DFT results

With r²SCAN, we obtain for O7Ru2Sr2 (Fd-3m, cubic) a density ρ of 5.71 g/cm³, a formation energy with respect to competing phases of 81 meV per atom, a cohesive energy (E_coh) of 5.17 eV/atom and a total DOS at the Fermi energy of 0.22 per eV per atom.